C3F6⁻(g) → CF2CFCF2⁻(g) + F(g) (parent molecule: hexafluoropropene) was studied in ωB97M-V//ωB97X-D3(BJ) (remark: not checked against measurements), where its dissociation energy at 0 K equals 3.90 eV.
formation of the Cl⁺ fragment ion from gaseous C2H3Cl⁺ by neutral loss of C2H3 (parent molecule: chloroethylene) was studied in ωB97M-V//ωB97X-D3(BJ) (remark: not checked against measurements), where its dissociation energy at 0 K equals 7.31 eV.
Within ωB97M-V//ωB97X-D3(BJ), formation of the F⁺ fragment ion from gaseous BrF4⁺ by neutral loss of BrF3 (remark: not checked against measurements) is found to have a dissociation energy at 0 K of 7.72 eV.
Within ωB97M-V//ωB97X-D3(BJ), the gas-phase dissociation Ti(NMe2)3⁺ → Ti(NMe2)2⁺ + NMe2 (remark: not checked against measurements) is found to have a dissociation energy at 0 K of 3.51 eV.
WHF2⁻(g) → WF2⁻(g) + H(g) was studied in ωB97M-V//ωB97X-D3(BJ) (remark: not checked against measurements; a ground state's spin is unsure), where its dissociation energy at 0 K equals 2.65 eV.
Within ωB97M-V//ωB97X-D3(BJ), the dissociation of gas-phase OsF⁺ into Os⁺ and F (remark: not checked against measurements; includes a large, rough spin-orbit shift) is found to have a dissociation energy at 0 K of 3.99 eV.
the gas-phase dissociation GeH3(NMe2)⁺ → GeH2(NMe2)⁺ + H was studied in ωB97M-V//ωB97X-D3(BJ) (remark: not checked against measurements), where its dissociation energy at 0 K equals 2.07 eV.
Within ωB97M-V//ωB97X-D3(BJ), the gas-phase dissociation Ni(iPr-amd)⁻ (rearranged) → Ni⁻ + iPr-amd (iPr-amd: N,N'-diisopropylacetamidinato) (remark: not checked against measurements; spin-contaminated; lacks the spin-orbit correction) is found to have a dissociation energy at 0 K of 2.71 eV.
F⁻ formation from gas-phase PbF4⁻ by neutral loss of PbF3 was studied in ωB97M-V//ωB97X-D3(BJ) (remark: not checked against measurements), where its dissociation energy at 0 K equals 3.73 eV.
the gas-phase dissociation FeCl2(CO)4⁺ → FeCl(CO)4 + Cl⁺ was studied in ωB97M-V//ωB97X-D3(BJ) (remark: not checked against measurements; far from the other functionals; the double hybrid and the other functionals disagree), where its dissociation energy at 0 K equals 6.79 eV.
the gas-phase dissociation Si(allyl)(OMe)3⁺ (rearranged) → Si(allyl)(OMe)2 + OCH3⁺ (rearranged) was studied in ωB97M-V//ωB97X-D3(BJ) (remark: not checked against measurements), where its dissociation energy at 0 K equals 3.93 eV.
Within ωB97M-V//ωB97X-D3(BJ), the gas-phase dissociation TaCl3(NEtMe)⁺ → TaCl2(NEtMe) + Cl⁺ (remark: not checked against measurements; a ground state's spin is unsure; spin-contaminated) is found to have a dissociation energy at 0 K of 11.15 eV.
the gas-phase dissociation BH(OtBu)⁺ → B(OtBu)⁺ (as loosely held pieces) + H was studied in ωB97M-V//ωB97X-D3(BJ) (remark: not checked against measurements), where its dissociation energy at 0 K equals 4.80 eV.
the gas-phase dissociation SnCp(OH)⁺ → Sn(OH)⁺ + Cp was studied in ωB97M-V//ωB97X-D3(BJ) (remark: not checked against measurements), where its dissociation energy at 0 K equals 1.32 eV.
the gas-phase dissociation SnH3I⁺ → SnH3⁺ + I was studied in ωB97M-V//ωB97X-D3(BJ) (remark: not checked against measurements), where its dissociation energy at 0 K equals 1.15 eV.
the gas-phase dissociation HfPhCl3⁻ → HfCl3⁻ + Ph was studied in ωB97M-V//ωB97X-D3(BJ) (remark: not checked against measurements), where its dissociation energy at 0 K equals 3.50 eV.
the gas-phase dissociation [(LiBr)2]⁺ → LiBr⁺ + LiBr was studied in ωB97M-V//ωB97X-D3(BJ) (remark: not checked against measurements), where its dissociation energy at 0 K equals 2.07 eV.
Within ωB97M-V//ωB97X-D3(BJ), the gas-phase dissociation SnMe3(SiCl3)⁻ → SnMe2(SiCl3)⁻ + CH3 (remark: not checked against measurements) is found to have a dissociation energy at 0 K of 0.83 eV.
Within ωB97M-V//ωB97X-D3(BJ), formation of the Cl⁺ fragment ion from gaseous WCl2Br⁺ by neutral loss of WClBr (remark: not checked against measurements; a ground state's spin is unsure) is found to have a dissociation energy at 0 K of 9.21 eV.
the gas-phase dissociation MoCl3(PMe3)⁻ → MoCl2(PMe3) + Cl⁻ was studied in ωB97M-V//ωB97X-D3(BJ) (remark: not checked against measurements), where its dissociation energy at 0 K equals 2.26 eV.
the gas-phase dissociation Al(CH2SiMe3)Cl2⁺ (rearranged) → AlCl2⁺ + CH2SiMe3 was studied in ωB97M-V//ωB97X-D3(BJ) (remark: not checked against measurements), where its dissociation energy at 0 K equals 2.44 eV.
the gas-phase reaction Se(OH)⁻ → Se + OH⁻ was studied in ωB97M-V//ωB97X-D3(BJ) (remark: not checked against measurements), where its dissociation energy at 0 K equals 2.83 eV.
the reaction CClI⁺(g) → CI⁺(g) + Cl(g) was studied in ωB97M-V//ωB97X-D3(BJ) (remark: not checked against measurements), where its dissociation energy at 0 K equals 3.42 eV.
the reaction WHF3⁺(g) → WF3⁺(g) + H(g) was studied in ωB97M-V//ωB97X-D3(BJ) (remark: not checked against measurements; a ground state's spin is unsure; spin-contaminated), where its dissociation energy at 0 K equals 2.61 eV.
Within ωB97M-V//ωB97X-D3(BJ), Br⁻ formation from gas-phase SbBr3⁻ by neutral loss of SbBr2 (remark: not checked against measurements) is found to have a dissociation energy at 0 K of 1.45 eV.
the gas-phase dissociation InMe(NiPr2)⁺ → In(NiPr2)⁺ + CH3 was studied in ωB97M-V//ωB97X-D3(BJ) (remark: not checked against measurements), where its dissociation energy at 0 K equals 1.92 eV.
Within ωB97M-V//ωB97X-D3(BJ), the gas-phase dissociation ZrEtCl⁻ → ZrEt⁻ + Cl (remark: not checked against measurements) is found to have a dissociation energy at 0 K of 5.54 eV.
the gas-phase dissociation Ti(NMe2)(OH)2⁻ → Ti(OH)2 + NMe2⁻ was studied in ωB97M-V//ωB97X-D3(BJ) (remark: not checked against measurements; a ground state's spin is unsure), where its dissociation energy at 0 K equals 3.05 eV.
formation of the H⁺ fragment ion from gaseous Si2H4⁺ by neutral loss of Si2H3 (parent molecule: disilene) was studied in ωB97M-V//ωB97X-D3(BJ) (remark: not checked against measurements), where its dissociation energy at 0 K equals 8.89 eV.
formation of the F⁺ fragment ion from gaseous CHF3⁺ by neutral loss of CHF2 was studied in ωB97M-V//ωB97X-D3(BJ) (remark: not checked against measurements), where its dissociation energy at 0 K equals 9.42 eV.
Within ωB97M-V//ωB97X-D3(BJ), the gas-phase dissociation Ir(chd)⁺ → Ir + chd⁺ (chd: 1,3-cyclohexadiene) (remark: not checked against measurements; unsure, as CCSD(T) disagrees; includes a large, rough spin-orbit shift) is found to have a dissociation energy at 0 K of 4.04 eV.
Br⁻ formation from gas-phase CF2BrCF2Br⁻ by neutral loss of CF2BrCF2 (parent molecule: 1,2-dibromotetrafluoroethane) was studied in ωB97M-V//ωB97X-D3(BJ) (remark: not checked against measurements), where its dissociation energy at 0 K equals 0.82 eV.